With r2SCAN+rVV10 with HSE06 band edges, we obtain for a film of wurtz-stannite Cu$_2$ZnSiS$_4$ (010) on hexagonal MoTe$_2$ (0001) a valence offset (film less substrate) of -0.12 eV and a conduction offset (film less substrate) of 1.37 eV.